Computed values

reaction Ti(N(CH3)2)3(Cp)* → Ti(CH3NCH2)(N(CH3)2)2(Cp)* + H* on N/Ti-terminated TiN(100)
functional: r2SCAN+rVV10//rev-vdW-DF2
remark: the same calculation in rev-vdW-DF2 missed its lab check; the barrier may be too low, as DFT didn't follow the whole path
activation barrier relative to the adsorbed reactant: 0.89 eV
ETS − E(gas-phase reactant): -0.87 eV

SiCl₄* → SiCl₃* + Cl* on Si-terminated RhSi(011) (MnP type, b < a < c) with 10.1 F nm⁻² preadsorbed, in-plane cell area 1.58 nm²
functional: r2SCAN+rVV10//rev-vdW-DF2
remark: the same calculation in rev-vdW-DF2 missed its lab check on clean surfaces' barriers; the surface itself rearranges; the layer rearranges into a lower form than its reference; the layer has a lower arrangement that the search missed; the saddle has no imaginary mode on a rigid slab; counts from the reactant's rearranged layer; the top may be too high, as its layer is in a higher form than the reactant's; may include a further rebuilding of the surface; the saddle is mainly another motion than the bond's breaking
activation barrier relative to the adsorbed reactant: 2.27 eV

CH₂NCH₂_ads → CH₂NCH_ads + H_ads on aluminum-terminated Ni₂Al₃(101̄1)
functional: optB88-vdW//rev-vdW-DF2
remark: the same calculation in rev-vdW-DF2 missed its lab check
activation barrier relative to the adsorbed reactant: 0.74 eV

the reaction SiCH3* → CH3* + Si* on Co/Si-terminated CoSi(100) precovered with 6.8 N per nm², 1.17 nm² cell
functional: rev-vdW-DF2
remark: this method missed its lab check on clean surfaces' barriers; the surface itself rearranges; the layer rearranges into a lower form than its reference; the layer has a lower arrangement that the search missed; counts from the reactant's rearranged layer; may include a further rebuilding of the surface
activation barrier relative to the adsorbed reactant: 1.09 eV

F loss from MoF₅* to give MoF₄* and F* on the Si-terminated (110) facet of Mo₃Si already carrying 14.8 H adatoms per nm², in-plane cell area 1.35 nm²
functional: RPBE//rev-vdW-DF2
remark: the layer rearranges into a higher form than its reference, and a lower one may exist; it may split as it lands; further bonds break past the saddle
activation barrier relative to the adsorbed reactant: 0.31 eV

the reaction SiFI3* → SiFI2* + I* on Si-terminated Mo5Si3(110)
functional: rev-vdW-DF2
remark: this method missed its lab check
activation barrier relative to the adsorbed reactant: 0.16 eV
ETS − E(gas-phase reactant): -0.64 eV

reaction Ru(C6H6)(tmm)* → Ru(CH2C(CH)CH2)(C6H6)* + H* on Ru(0001) precovered with 3.1 tmm per nm², 1.59 nm² cell, tmm: trimethylenemethane
functional: r2SCAN+rVV10//rev-vdW-DF2
remark: the same calculation in rev-vdW-DF2 missed its lab check on clean surfaces' barriers
activation barrier relative to the adsorbed reactant: 2.16 eV
ETS − E(gas-phase reactant): 1.52 eV

SiHCl₃* dissociation into SiHCl₂* and Cl* on the Si-terminated (112) surface of tetragonal WSi₂ with 12.9 preadsorbed O atoms per nm², in-plane cell area 1.24 nm²
functional: r2SCAN+rVV10//rev-vdW-DF2
remark: the same calculation in rev-vdW-DF2 missed its lab check on clean surfaces' barriers; the surface itself rearranges; may include a further rebuilding of the surface; the barrier may be too low, as DFT didn't follow the whole path
activation barrier relative to the adsorbed reactant: 1.46 eV
reverse activation energy relative to the separately adsorbed products: 1.96 eV
ETS − E(gas-phase reactant): 0.91 eV

reaction RhCp(CO)2* → RhCp(CO)* + CO* on Rh(211)
functional: rev-vdW-DF2
remark: this method missed its lab check; a bond is so stretched that an adsorbate may be little more than its pieces; the path may not begin at the reactant's pose; it probably has a faster way to split
activation barrier relative to the adsorbed reactant: 0.18 eV

reaction Al(CH3)2(Cp)* → Al(CH3)(Cp)* + CH3* on Al-terminated RuAl(100)
functional: rev-vdW-DF2
remark: this method missed its lab check; an adsorbate's ring lies on the surface, and has nearly left its metal
activation barrier relative to the adsorbed reactant: 0.76 eV

the reaction HCOOH* → HCOO* + H* on Ir(100)
functional: optB88-vdW//rev-vdW-DF2
remark: the same calculation in rev-vdW-DF2 missed its lab check
activation barrier relative to the adsorbed reactant: 0.30 eV
ETS − E(gas-phase reactant): -0.57 eV

SiHCl₃* scission to SiHCl₂* + Cl* over Ni-terminated δ-phase Ni₂Si (100) (lattice axes b < a < c) carrying 5.7 preadsorbed CO per nm², in-plane cell area 1.05 nm²
functional: RPBE//rev-vdW-DF2
remark: the layer rearranges into a higher form than its reference, and a lower one may exist; it may split as it lands; the saddle has no imaginary mode on a rigid slab; the barrier may be too low, as DFT didn't follow the whole path; the reactant is unbound in this method, so this means little
activation barrier relative to the adsorbed reactant: 0.67 eV

splitting of CH₃CNCH₂* into CH₃CN* and CH₂* on the (010) face of NiSi terminated by nickel and silicon (b the shortest axis, c the longest)
functional: r2SCAN+rVV10//rev-vdW-DF2
remark: the same calculation in rev-vdW-DF2 missed its lab check
activation barrier relative to the adsorbed reactant: 1.19 eV

the reaction Ti(CH3)2Cp2* → Ti(CH3)2(Cp)* + (Cp)* on Si-terminated C54-TiSi2(111) precovered with 7.7 CH3 per nm², 1.82 nm² cell
functional: optB88-vdW//rev-vdW-DF2
remark: the same calculation in rev-vdW-DF2 missed its lab check on clean surfaces' barriers; the surface itself rearranges; only an estimate, as no saddle converged
activation barrier relative to the adsorbed reactant: 2.88 eV
ETS − E(gas-phase reactant): 2.07 eV

loss of one H atom from adsorbed CH₃CH(CH₃)OH to the Mo(110) surface, leaving CH₃C(CH₃)OH* and H*, at a (CH₃)₃CN precoverage of 2.9 per nm², in-plane cell area 1.75 nm²
functional: RPBE//rev-vdW-DF2
remark: the reactant is unbound in this method, so this means little
activation barrier relative to the adsorbed reactant: 1.80 eV

loss of SiH₂ from cyclo[C(CH₂CH₃)(SiH₂)CHCHCHCH](a) to give EtCp(a) + SiH₂(a) on CoSi₂ (Co/Si-terminated (110) surface)
functional: rev-vdW-DF2
remark: this method missed its lab check
activation barrier relative to the adsorbed reactant: 0.73 eV

the reaction Ni(CO)* → Ni* + CO* on Al/Ni-terminated NiAl(110) precovered with 4.3 Al(CH3) per nm², 0.94 nm² cell
functional: rev-vdW-DF2
remark: this method missed its lab check on clean surfaces' barriers; the barrier may be too high, as the path starts above the reactants' lowest state
activation barrier relative to the adsorbed reactant: 1.88 eV
reverse activation energy relative to the separately adsorbed products: 1.26 eV
transition-state energy relative to that on the clean surface, both referenced to the gas phase: -0.51 eV

the reaction Sc(N(CH3)2)* → Sc(CH3NCH2)* + H* on Sc/Si-terminated ScSi(010) (axes c < a < b)
functional: rev-vdW-DF2
remark: this method missed its lab check; the barrier may be too low, as DFT didn't follow the whole path
activation barrier relative to the adsorbed reactant: 0.61 eV

CH₃C(CH)OH* → CH₃C(CH)O* + H* step on the (001) face of Al/Cu-terminated η2-CuAl, indexed with b < c < a
functional: r2SCAN+rVV10//rev-vdW-DF2
remark: the same calculation in rev-vdW-DF2 missed its lab check
activation barrier relative to the adsorbed reactant: 0.55 eV

the reaction Al(CH3)2ClI* → Al(CH3)ClI* + CH3* on Al/Cu-terminated θ-CuAl2(101)
functional: RPBE//rev-vdW-DF2
remark: an earlier saddle may be higher
activation barrier relative to the adsorbed reactant: 0.69 eV

MoCl₅* dissociation to MoCl₄* + Cl* over Cl-precovered (6.5 nm⁻²), Si-terminated tetragonal MoSi₂(112), in-plane cell area 1.24 nm²
functional: RPBE//rev-vdW-DF2
remark: the surface itself rearranges; the layer rearranges into a higher form than its reference, and a lower one may exist; an adsorbed state may be short-lived; the barrier may be far too high, as the path may not begin at the reactant's lowest pose; the saddle has no imaginary mode on a rigid slab; may include a further rebuilding of the surface; the saddle is mainly another motion than the bond's breaking; further bonds break past the saddle; the reactant is unbound in this method, so this means little
activation barrier relative to the adsorbed reactant: 3.33 eV

reaction Al(CH₃)₂ClI* → Al(CH₃)ClI* + CH₃* on Al-terminated D0₂₃-ZrAl₃(110)
functional: rev-vdW-DF2
remark: this method missed its lab check
activation barrier relative to the adsorbed reactant: 1.02 eV

H loss from SiH₃CH₃* to give SiH₂CH₃* and H* on the Si-terminated (101̄2) facet of TaSi₂ already carrying 15.7 F adatoms per nm², in-plane cell area 1.53 nm²
functional: optB88-vdW//rev-vdW-DF2
remark: the same calculation in rev-vdW-DF2 missed its lab check on clean surfaces' barriers; the surface itself rearranges; the layer rearranges into a lower form than its reference; the layer has a lower arrangement that the search missed; counts from the reactant's rearranged layer; the search may have missed a lower arrangement of the layer; may include a further rebuilding of the surface
activation barrier relative to the adsorbed reactant: 0.57 eV

reaction Hf(cyclo[CCHCHCHCH])Cp(NH)* → Hf(cyclo[CCHCHCHCH])(Cp)* + NH* on Hf/N-terminated HfN(100)
functional: r2SCAN+rVV10//rev-vdW-DF2
remark: the same calculation in rev-vdW-DF2 missed its lab check
activation barrier relative to the adsorbed reactant: 2.27 eV